{"formula": "Xe", "sg": "Im-3m", "case": "1.5 GPa", "xc": "rVV10", "atomic volume [Å3/atom]": 47.5}
{"formula": "NiRuIrSi3", "sg": "Pm", "xc": "MACE-MPA-0 (machine-learned potential)", "atomic volume [Å3/atom]": 12.9}